First-principles data

## V2S in P4/nmm, sheet, 1 ML
r²SCAN+D3(BJ) results
E_vac − E_F: 4.34 eV